Crystal & Symmetry & Functional & Result \\
\hline
Fe5RhPt2 & I4/mmm & MACE-MPA-0 (machine-learned potential) & lowest Γ-point phonon frequency excluding acoustic modes (imaginary reported as negative) 57.96 1/cm \\
In3GaN4 & Pm-3m & PET-OMAD-S (machine-learned potential) & G_VRH 106.5 GPa; VRH Young's modulus 266.4 GPa; c11 281.2 GPa; c12 127.2 GPa; c44 132.3 GPa; Poisson's ratio from the Hill-averaged bulk and shear moduli 0.251 \\